{"compound": "bare monoclinic HfO2(-111)", "system": "ligand transfer O* + WOF4 → O-WOF3* + F*, which hands F to a top Hf atom (originally bonded to 6 O), 1.31 nm² cell", "method": "rev-vdW-DF2//r2SCAN+rVV10", "remark": "not checked against measurements", "adsorption energy before reaction (negative if bound) [eV]": -2.80, "reaction energy (from the separated reactants to the product) [eV]": -2.49}
{"compound": "H₃PO₄-mediated Ta–O bond scission in the Ta₂O₅ model cluster TaO(OH)₂-OTaO(OH)₂ in water", "system": "4 further explicit waters, etchant at 1 mol/L, a path on which the metal first binds the new group", "method": "ωB97M-V/SMD//B3LYP-D4", "remark": "this method missed its lab check; includes the metal's uptake of water; the metal may hold too few waters; forms with a further bridge, which can be much lower, were left out", "Gibbs energy of the reactant complex relative to the separated reactants (25 °C) [kJ/mol]": -113.2, "Gibbs energy of the first transition state relative to the separated reactants (Ta-O forms, 25 °C) [kJ/mol]": -74.4, "Gibbs energy of the first intermediate relative to the separated reactants (with the bond whole and a new group other than water on the metal, 25 °C) [kJ/mol]": -128.2, "Gibbs energy of the second transition state relative to the separated reactants (Ta-O forms, 25 °C) [kJ/mol]": -93.0, "Gibbs energy of the second intermediate relative to the separated reactants (with the bond whole and a new group other than water on the metal, 25 °C) [kJ/mol]": -118.6, "Gibbs energy of the third transition state relative to the separated reactants (H transfer, 25 °C) [kJ/mol]": -84.3}
{"compound": "monoclinic ZrO2", "space_group": "P21/c", "system": "Cl on O's site next to interstitial H, charge -1, spin 1/2, on the O site with 3 Zr at a mean 2.09 Å, about C1 symmetry", "method": "r2SCAN on HSE06 geometries", "net spin on all the Cl atoms [electrons]": 0.02, "net spin on all the H atoms [electrons]": 0.01, "net spin on all the O atoms [electrons]": 0.26, "net spin on all the Zr atoms [electrons]": 0.71}
{"compound": "Sb_Ti-doped cubic SrTiO₃ (Pm-3m) at 3.7% Ti-site occupancy (6.2×10^20 cm^-3)", "system": "periodic array of neutral dopants, at the undoped r2SCAN lattice, no spin-orbit coupling", "method": "LAK on r2SCAN geometries", "remark": "not checked against measurements; forms that distort the whole host were lower", "Fermi level above the conduction band edge [eV]": 0.105}
{"compound": "diffusion of the interstitial C in bulk MnP-type NiSi", "method": "r2SCAN", "remark": "not checked against measurements", "migration barrier [eV]": 1.02}
{"compound": "additional O atom in a-Mo₃₆Si₁₈N₄₆", "system": "in one cell, at the highest saddle of the easiest endless path, with nearby atoms Si 1.77, Mo 2.04, Mo 2.14, Mo 2.37, Mo 2.51, Mo 2.61 Å away", "method": "r2SCAN", "remark": "a learned potential made the glass", "Bader charge of O [e]": -1.36, "rough partial volume of O [Å³]": 5.9, "largest displacement of a host atom (one of Mo) [Å]": 0.49}
{"compound": "ordered Ga₀.₅Al₀.₅Sb", "space_group": "P4̄m2, No. 115", "system": "interstitial Ti, an ordered alloy, in the growth that favours it most, with chemical potentials relative to the elements of -1.04 eV for Ti", "method": "r2SCAN+rVV10 with HSE06 band edges", "remark": "a lower state may be missing; not checked against measurements", "formation energy with Fermi level at valence band top (charge +2) [eV]": 1.16, "formation energy with Fermi level at valence band top (charge +1) [eV]": 1.34, "formation energy with Fermi level in mid gap [eV]": 1.88}
{"compound": "amorphous InGaZnO_x (In/Ga/Zn molar ratio 2/1/3)", "system": "Zn atom (bonded to 4 O; 3.16 Å from the defect) at an O vacancy (charge +2; the missing O was bonded to 2 In and 1 Zn; nearest metals Zn at 2.4 Å, Zn at 2.6 Å, In at 2.7 Å, In at 3.0 Å and In at 3.1 Å)", "method": "r2SCAN", "remark": "not checked against measurements; a learned potential made the glass; without the cell's charged background, about 0.2 eV higher per unit of positive charge; with the core hole its sign may differ", "initial-state Zn 1s binding-energy shift (relative to its element's mean in the defect-free film) [eV]": 0.20, "initial-state Zn 1s binding-energy shift (relative to the same atom without the defect) [eV]": -0.06}
{"compound": "Ge", "system": "complex formed by interstitial O and substitutional N, net spin 0 μB at charge +1 and 1 μB at charge 0", "method": "HSE06", "remark": "such energies were too low in their lab check", "vertical emission energy if radiative (electron capture at charge +1) [eV]": 0.36, "vertical photoionization energy (hole release from charge +1) [eV]": 0.43}
{"compound": "NH₂ over fluorinated c-In₂O₃(111) (bixbyite, 10.1 F per nm²)", "system": "coverage 0.56 per nm², intact", "method": "RPBE-D3//r2SCAN+rVV10", "remark": "not checked against measurements; a self-trapped state could be lower; the gap nearly closes, so it's sensitive to the cell and method; one of several forms of this termination; a bond of the surface opens", "adsorption energy (negative if bound) [eV]": -1.40}
{"compound": "a regular O atom near the interface of Si4O5N2 on Si(001)", "system": "0.6 Å into the Si from interface 2, total charge +1, reaction: H in a bond of the channel → H on the interface's O", "method": "HSE06", "remark": "one path at one site in one model; an end point may not be fully relaxed; more than one step, with one saddle converged; the reactants have a lower arrangement; not checked against measurements", "forward barrier [eV]": 1.63}
{"compound": "N diffusion along the Σ7 (21-30)[0001] symmetric tilt grain boundary in hcp Ru", "method": "RPBE", "remark": "the same calculation in r2SCAN missed its lab check", "segregation energy from its most stable site in bulk Ru (negative if bound) [eV]": -1.58}
{"compound": "O vacancy with added H near the interface of SiO₂ on Si₀.₇₅Ge₀.₂₅(001) strained to Si", "system": "0.4 Å into the amorphous SiO2 from interface 1", "method": "HSE06", "remark": "one site in one model; its depth differs with its charge; not checked against measurements", "binding energy (positive if bound) relative to interstitial H 5.4 Å into the amorphous SiO2 (Fermi level at mid-gap of Si0.75Ge0.25) [eV]": 1.03, "binding energy (positive if bound) relative to interstitial H 5.4 Å into the amorphous SiO2 (Fermi level at the CBM of Si0.75Ge0.25) [eV]": 0.72}
{"compound": "Ti2N", "space_group": "P42/mnm", "system": "I trapped at a vacancy of Ti, I next to 8 Ti and 2 N, host N displaced off the lattice sites, including the vacancy's formation, I taken from HI with release of H2, removed Ti referred to the pure element", "method": "RPBE on rescaled r2SCAN geometries", "remark": "not checked against measurements", "solution energy (without zero-point energy) [eV]": 5.27, "solution energy (with zero-point energy from r2SCAN) [eV]": 5.29}
{"compound": "gaseous NbCl5(NMe3)", "system": "name: pentachloro(trimethylamine)niobium", "method": "ωB97X-D3(BJ)", "Hirshfeld charge on the Nb atom [e]": 0.72, "least positive Hirshfeld charge on one Cl atom [e]": -0.19, "most positive Hirshfeld charge on one Cl atom [e]": -0.13, "Hirshfeld charge on the trimethylamine ligand [e]": 0.16}
{"compound": "ordered Hf₀.₅Zr₀.₅O₂", "space_group": "Pc, No. 7", "system": "complex formed by Ta at the Hf position and Sc at the Hf position, polar orthorhombic phase, Hf and Zr in alternate (001) planes, charge +1, spin 1/2, about C1 symmetry, nucleus: Hf with 7 O at 2.04 to 2.25 Å, 2.25 Å from the atom with the most spin", "method": "r2SCAN on HSE06 geometries", "net spin on the atom (in its Voronoi cell) [electrons]": -0.012}
{"compound": "In-Ga-O in the amorphous phase (In:Ga at. ratio 1:1)", "system": "O atom (bonded to 3 In; 2.47 Å from the defect) at interstitial H (charge -1; as H on metal; nearest metals In at 1.8 Å, In at 2.2 Å, In at 2.5 Å, Ga at 3.0 Å and Ga at 3.2 Å)", "method": "r2SCAN", "remark": "not checked against measurements; a learned potential made the glass; usually not the lowest form at this charge; without the cell's charged background, about 0.2 eV higher per unit of positive charge; with the core hole its sign may differ", "initial-state O 1s binding-energy shift (relative to its element's mean in the defect-free film) [eV]": -0.81, "initial-state O 1s binding-energy shift (relative to the same atom without the defect) [eV]": -0.54}
{"compound": "clean Al(111) surface", "system": "Si atom (bonded to 3 H and N) of intact adsorbed SiH3(NMe2), coverage 0.91 per nm²", "method": "PBEsol ΔSCF on r2SCAN+rVV10 geometries", "remark": "not checked against measurements", "core-level Si 2p3/2 binding-energy shift (relative to Si bonded to 3 H and N in gaseous SiH3(NMe2), after adding the adsorbate-free surface's work function) [eV]": -0.93}
{"compound": "GaN", "system": "complex formed by In at the Ga position and Fe at the Ga position, charge 0, spin 5/2, about Cs symmetry, nucleus: N with 2 Ga at 1.93 Å, 1 Fe at 1.95 Å and 1 In at 2.10 Å, 1.95 Å from the atom with the most spin", "method": "PBEsol on HSE06 geometries", "isotropic ¹⁴N hyperfine coupling a [MHz]": 5.37, "axial ¹⁴N hyperfine coupling b (A∥ = a + 2b) [MHz]": 0.84, "quadrupole coupling eQVzz/h of ¹⁴N [MHz]": -0.66, "net spin on the atom (in its Voronoi cell) [electrons]": 0.215}
{"compound": "α-cristobalite SiO2(101) with 4.9 single silanols per nm²", "system": "band of the bend of OH bonded to Si (mixed with the rock of CH3 bonded to Si; Si-O stretch of OH bonded to Si; 2 modes per cell) at the reacting site after the step O-H* + SiMe3(NMe2) → O-SiMe3* + HNMe2, 1.6 nm² cell", "method": "HSE06-D3(BJ)", "remark": "not checked against measurements; the product may have lower forms", "infrared intensity (per cell, field normal to the surface) [km/mol]": 200}
{"compound": "PtSSe on PtSe₂ with the S plane at the interface (S-Pt-Se upward), AbC BcA stacking", "system": "sites lettered from the bottom, anions in capitals, strained to a common lattice", "method": "LDA", "remark": "not checked against measurements", "valence band maximum relative to the vacuum above [eV]": -5.042, "conduction band minimum relative to the vacuum above [eV]": -4.441}
{"compound": "gaseous Mo(NtBu)Br", "system": "name: bromo(tert-butylimido)molybdenum", "method": "G0W0@ωB97X-D3(BJ)//ωB97X-D3(BJ)", "remark": "not checked against measurements", "binding energy of occupied level 13 (counted from the highest, with levels of like energy grouped) [eV]": 14.3, "binding energy of occupied level 14 (counted from the highest, with levels of like energy grouped) [eV]": 15.6, "binding energy of occupied level 15 (counted from the highest, with levels of like energy grouped) [eV]": 15.9, "binding energy of occupied level 16 (counted from the highest, with levels of like energy grouped) [eV]": 18.1, "binding energy of occupied level 17 (counted from the highest, with levels of like energy grouped) [eV]": 22.7, "binding energy of occupied level 18 (counted from the highest, with levels of like energy grouped) [eV]": 23.0}
{"compound": "a Ga dangling bond (backed by three N) near the interface of SiO2 on the polar faces of GaN", "system": "0.7 Å into the GaN from interface 1, the Ga face, (0001), of GaN against SiO2, total charge 0, reaction: among the atoms of Ga-Cl + H2O, a step that breaks Ga-O, Ga-O and Ga-Cl and forms Ga-Cl, Ga-O and Ga-O", "method": "r2SCAN+rVV10", "remark": "one path at one site in one model; a more direct path may be much lower; not checked against measurements", "forward barrier [eV]": 1.33, "reverse barrier [eV]": 1.69}
{"compound": "Ru adatom on Ru(1 ML)/W(110), pseudomorphic", "method": "PBEsol", "remark": "the clean slab's structure differs between functionals; the added element's arrangement is assumed", "distance to the nearest Ru atom (at its lowest site) [Å]": 2.36, "height above the clean surface's outermost atom (at its lowest site) [Å]": 1.22, "Bader charge (at its lowest site) [e]": -0.14, "magnitude of its Hirshfeld spin moment (at its lowest site) [μB]": 0.00}